Computed values

Crystal, Symmetry, Case, Theory, Remark, Result
HfCrSi, Pnma, -, MACE-MPA-0 (machine-learned potential), doubtful: it relaxed to a cell whose proportions differ from the given one's by over 8%, ΔHf -0.59 eV atom⁻¹
KLi2SbSe4, I-42m, "(100)-oriented surface, 3.5 Å thin film", HSE06, -, E_vac − E_CBM 3.50 eV